Simulation summary

r²SCAN predicts that Ge-doped AlP (F-43m, 3.8×10²⁰ cm⁻³, 1.56% of P sites substituted) (periodic doping, neutral charge state, lattice vectors held at pristine r2SCAN values, 3m symmetry at the dopant, SOC off) (remark: not checked against measurements; another form is close in energy, and other methods may prefer it; the valence band edge is ill-defined) has a calculated first moment of the lowest minority-spin in-gap impurity band above the VBM of 0.20 eV, a calculated bottom of the lowest minority-spin impurity band in the gap, above the valence band edge of 0.10 eV, a calculated lowest spin-minority gap impurity band, upper edge above the VBM of 0.28 eV, an electron occupation of the lowest spin-down (minority) impurity band in the gap of 100 %, a fraction on Ge of the lowest minority-spin impurity band in the gap of 26 % and a proportion of the lowest in-gap impurity band localised on the neighbours of Ge (minority spin) of 13 %.